| Compound | System | Method | Remark | Harmonic vibrational frequency [cm^-1] |
|---|---|---|---|---|
| α-cristobalite SiO2(101) with 4.9 single silanols per nm² | band of the O-H stretch of weakly hydrogen-bonded OH bonded to Si (the lower in wavenumber of 2 such; one mode per cell) at the reacting site before the step O-H* + Si(nPr)Cl3 → O-Si(nPr)Cl2* + HCl, 1.6 nm² cell | GGA-PBEsol | such values missed their lab check in r2SCAN+rVV10 | 3493 |